DFT results

InSiTe3 (space group P-31m) by HSE06 hybrid DFT => theoretical band gap 0.95 eV
Na2MgTe2 (space group Cmc2_1) by r2SCAN meta-GGA => magnetization M 0.00 μ_B/atom
MoAs2Te2(0001) surface (space group P3m1) by r²SCAN+rVV10 => surface formation energy 0.15 J/m²
HfGeO4 (space group Cmmm) by r2SCAN meta-GGA => shear modulus 123 GPa, Young's modulus 315 GPa
NaCl-type LaO by r²SCAN+rVV10 => density ρ 7.62 g/cc, cohesive energy (E_coh) 6.67 eV atom⁻¹, electronic density of states at the Fermi level N(EF) 0.51 per eV per atom
DyScSe3(111) surface (space group Pnma) by r2SCAN meta-GGA => surface formation energy 0.72 J/m²
LaCuO3 (space group Pnma) by r²SCAN+U => theoretical lowest direct bandgap 0.22 eV
Pb6ZrO8 (space group P21/c) by r2SCAN meta-GGA => magnetization M 0.00 μ_B/atom